Simulation summary

[ωB97X-D3(BJ)] the reactant complex of the gas-phase reaction MoOCl4 + HOSiH2OSiH2OH → MoO(OSiH2OSiH2OH)Cl3 + HCl, singlet; path: proton relay through the neighboring OH; second reactant: a molecular model of a pair of neighbouring silanols; surface modeled: silica: entropy at 298 K and 1 bar relative to the separated reactants = -175.9 J/(mol K), total Hirshfeld charge on the first reactant's atoms = -0.01 e
[CCSD(T)//ωB97X-D3(BJ)] the gas-phase dissociation SnH3(iPr) → SnH3 + iPr (remark: not checked against measurements): bond dissociation energy at 0 K = 2.64 eV
[RPBE//rev-vdW-DF2] surface reaction HCOOH(ads) → CHOH(ads) + O(ads) on Ru(0001) precovered with 1.9 ethylcyclopentadienyl groups per nm², slab cell with a surface area of 1.59 nm² (remark: not checked against measurements; an adsorbed state may be short-lived): reaction energy (each species adsorbed separately) = 0.29 eV
[r2SCAN+rVV10] hydrogenated amorphous silicon carbon nitride (SiCN:H) with 39 at.% H (model composition Si₃₆N₂₂C₂₈H₅₄), one CH4 molecule, lowest-energy interstitial site of one cell, centre 2.81 Å from the nearest pristine host atom, shortest nonbonded contact H···H 2.33 Å, static configuration (remark: the glass is a bond-switching model): Bader charge of the molecule = 0.00 e, longest bond length in the molecule = 1.093 Å, largest displacement of an atom of the glass = 0.13 Å, strain energy of the glass = 0.00 eV
[r2SCAN+rVV10 on rev-vdW-DF2 geometries] lone molybdenum atom on a free-standing one-layer 1H-NbS₂ membrane with one missing S atom in the top face (remark: not checked against measurements; a trap on the path costs more to leave; from below, a trap on the path costs more to leave; noisy, as this method makes the sheet falsely magnetic): barrier to pass through the sheet from where it lands (from above) = 1.67 eV, barrier to pass through the sheet from where it lands (from below) = 1.73 eV
[r²SCAN] am-InGaZnO₄, In atom (bonded to 5 O; 3.04 Å from the defect) at an O vacancy holding one H (charge +1; as H on metal; the missing O was bonded to 1 In, 1 Ga and 2 Zn; nearest metals Ga at 2.0 Å, Zn at 2.2 Å, Zn at 2.4 Å, In at 3.0 Å and Ga at 3.1 Å) (remark: such values missed their lab check, which had only other elements; a learned potential made the glass): quadrupole coupling C_Q of ¹¹⁵In = -182 MHz, field-gradient asymmetry η = 0.47
[optB88-vdW//rev-vdW-DF2] Mo(HN(CH₃)₂)(NH)(ad) → Mo(NH)(ad) + HN(CH₃)₂(ad) (β-Mo₂N(001) slab, Mo/N termination) (remark: this method puts whole depositions too far uphill; the program warned about an electronic state): reaction energy (each species adsorbed separately) = 0.25 eV
[r2SCAN molecular dynamics] Si(100)-(2×1):F with one F per dimer Si atom, one impact of a neutral 25 eV Ar atom, incident along the normal, aimed at a point 0.1 Å from the highest atom, which is F, on a line that passes 0.11 Å from F 1.5 Å above the top and 0.60 Å from Si at the top, slab at 0 K, depths below the host's highest atom, negative above it (remark: one trajectory, not a mean): depth of the projectile (at 88.1 fs) = -1.86 Å, depth of the projectile (at 129.5 fs) = -1.54 Å, depth of the projectile (at 213.5 fs) = -1.41 Å, depth of the projectile (at 294.3 fs) = -2.07 Å, depth of the projectile (at 387.3 fs) = -3.48 Å, depth of the projectile (at 441.3 fs) = -4.54 Å
[scalar-relativistic r2SCAN] pair of neutral Be and Mo atoms in vacuum, lowest state found, referenced to the free atoms (remark: not checked against measurements): interaction energy (0.35 Å apart) = 1020.5 eV, interaction energy (0.4 Å apart) = 720.8 eV, interaction energy (0.45 Å apart) = 520.7 eV, interaction energy (0.5 Å apart) = 384.8 eV, interaction energy (0.6 Å apart) = 223.1 eV, interaction energy (0.7 Å apart) = 135.9 eV
[a collision-limit estimate on r2SCAN-D4//PBE0-D3(BJ)] the gas-phase reaction XeF2 → XeF + F (remark: not checked against measurements): log10 of an upper bound on the high-pressure rate constant in s⁻¹ (200 °C) = -8.9, log10 of an upper bound on the high-pressure rate constant in s⁻¹ (300 °C) = -4.3, log10 of an upper bound on the high-pressure rate constant in s⁻¹ (400 °C) = -1.0
[optB88-vdW//rev-vdW-DF2] *CH₂CH decomposition to *CH₂ + *CH over the Si-terminated (021) facet of ZrSi₂ (lattice constants c < a < b) (remark: the same calculation in rev-vdW-DF2 missed its lab check): activation barrier from the adsorbed reactant = 0.96 eV
[CCSD(T)//ωB97X-D3(BJ)] gas-phase reaction Al(CH₃)₃ + H₂O₂ → Al(CH₃)₂(OOH) + CH₄: reaction enthalpy at 298 K = -162.7 kJ/mol